DFT results

GGA-PBEsol run on ClCsO₂ in Cmcm, #63, +3% biaxial (100) strain at constant perpendicular cell length finished: calculated minimum direct energy gap = 2.638 eV